cubic Ga4As3N (space group #215) by PBEsol => bulk modulus B 84 GPa